First-principles data

Calculations on Co$_{\mathrm{Al}}$ in AlN (defect charge of +2) with r2SCAN yield a Co off-centering distance d$_{off}$ of 0.02 Å.